{"compound": "Cd2HgS2Se", "space_group": "Imm2", "method": "r2SCAN", "m_e* [m_0]": 0.08}
{"compound": "Pt2AuGa2", "space_group": "P4/mbm", "method": "MS-B86bl", "near-Fermi-level density of states (DOS, window half-width ≈ 0.2 eV) [states/eV per atom]": 0.236}
{"compound": "SrMg2Bi2(100) surface", "space_group": "C2/m", "system": "9.8 Å film", "method": "r2SCAN", "average nearest-neighbor distance [angstrom]": 2.981, "height difference between the highest and lowest nuclei in the film [angstrom]": 8.802, "minimum distance between any two atoms [angstrom]": 2.814}
{"compound": "CaBi2O4", "space_group": "R-3m", "method": "sX-LDA", "calculated minimum direct band gap [eV]": 3.319}
{"compound": "Ga4BNP4", "space_group": "Cm", "method": "r2SCAN", "heat of formation [eV per atom]": -0.35}
{"compound": "ZrPS", "space_group": "C2/m", "system": "N_i⁰ defect, 30-atom cell, from the pure elements", "method": "r2SCAN", "remark": "doubtful", "E_f [eV]": 0.33}
{"compound": "Hf3TaSe8", "system": "Ta_Hf⁰ defect (site 2 of 2) in a sheet, 36-atom cell, from the pure elements", "method": "r2SCAN+D3(BJ)", "E_f [eV]": 2.09}
{"compound": "MgSn2O3", "space_group": "Pmm2", "system": "sheet, 2 layers", "method": "HSE06+D3", "average nearest-neighbor distance [angstrom]": 2.064, "z_max − z_min of the atomic positions [angstrom]": 7.268, "mean spacing of neighbouring layers [angstrom]": 4.954}
{"compound": "Pb2SnBr6", "space_group": "R-3m", "system": "Ga_Sn defect, 1 in 4", "method": "LDA", "remark": "doubtful: the moment doesn't fit the electron count, so bands are partly filled on this k-mesh", "calculated widest gap in the density of states around E_F [eV]": 1.110, "calculated electronic gap between occupied and empty levels [eV]": 0.000}
{"compound": "ZrTi2Sn2Se10", "space_group": "C2/m", "system": "sheet, 2 layers", "method": "rVV10", "electron affinity [eV]": 5.62}
{"compound": "Re2SSe3", "space_group": "P-1", "system": "sheet, 3 layers", "method": "LDA", "calculated E_g [eV]": 1.20}
{"compound": "MgMnRhPt", "space_group": "F-43m", "method": "MACE-MPA-0 (machine-learned potential)", "heat of formation [eV per atom]": -0.52}
{"compound": "Fe2CoPt3", "space_group": "P2/m", "system": "(001) surface, 13.0 Å film", "method": "HSE06", "WF [eV]": 4.79}
{"compound": "La2Au4CuGa3", "space_group": "P-4m2", "system": "Pd substituting for Au (site 3 of 3), 25% Pd", "method": "HSE06", "near-Fermi-level density of states (DOS, window half-width ≈ 0.4 eV) [states/eV per atom]": 0.464}
{"compound": "Rb3NaBe2F8", "space_group": "P-3m1", "system": "neutral Rb vacancy (12-fold site), 28-atom cell", "method": "PBEsol", "M_tot per cell [μ_B]": 1, "maximum local spin moment [μ_B]": 0.175}
{"compound": "InGaN2", "space_group": "Cc", "system": "V_Ga⁰ defect (site 2 of 2), 32-atom cell", "method": "r2SCAN+D3(BJ)-ATM", "M_tot per cell [μ_B]": 3, "maximum local spin moment [μ_B]": 0.640}
{"compound": "VAu3", "space_group": "I4/mmm", "system": "Ag_Au defect (site 1 of 2), 1 in 24", "method": "PBEsol+DMFT", "largest local d moment surviving at long times in the paramagnet [μ_B]": 3.084, "instantaneous d-shell moment (maximum over sites) [μ_B]": 3.306}
{"compound": "Th2S2SeH2", "system": "sheet", "method": "rMS-RPBEl", "valence band maximum below the vacuum level [eV]": 7.16}
{"compound": "AlB3As4", "space_group": "R3m", "system": "Si_As defect (site 4 of 4), 1 in 16", "method": "rMS-RPBEl", "remark": "doubtful: it includes the strain energy of another functional's geometry", "substitutional energy [eV]": 0.24}
{"compound": "PdPtGe", "space_group": "P4/nmm", "system": "(100) surface, 5.7 Å film", "method": "r2SCAN", "average nearest-neighbor distance [angstrom]": 2.442, "height difference between the highest and lowest nuclei in the film [angstrom]": 4.040, "minimum distance between any two atoms [angstrom]": 2.424}
{"compound": "MgSnP", "system": "(10-11) film, about 8 Å thick (on the ordered crystal's own axes)", "method": "SCAN+rVV10", "near-Fermi-level density of states (DOS, window half-width ≈ 0.2 eV) [states/eV per atom]": 0.454}
{"compound": "NbZrTi2As2", "space_group": "Cmcm", "method": "PBEsol", "near-Fermi-level density of states (DOS, window half-width ≈ 0.4 eV) [states/eV per atom]": 0.695, "shear modulus (VRH average) [GPa]": 73.56, "Young's modulus E in the Hill approximation [GPa]": 191.6, "highest Γ-point phonon frequency of the simulation cell [cm⁻¹]": 363.2, "ν (Hill average)": 0.302, "longitudinal wave velocity of the polycrystalline aggregate [km/s]": 6.003}
{"compound": "CaO3", "system": "(010) film, about 9 Å thick, with S for the outermost O", "method": "PBEsol", "average nearest-neighbor distance [angstrom]": 1.727, "z_max − z_min of the atomic positions [angstrom]": 8.897, "substituent–host NN distance in the slab [angstrom]": 1.738}
{"compound": "Ti2WCuAl8", "space_group": "Amm2", "method": "r2SCAN+rVV10", "near-Fermi-level density of states (DOS, window half-width ≈ 0.4 eV) [states/eV per atom]": 0.403}